Calculated properties

PBEsol predicts that AlB2-type scandium diboride has a unit-cell parameter a of 3.126 Å and a lattice parameter c of 3.485 Å. When it is measured, a = 3.146, c = 3.518 Å (hexagonal).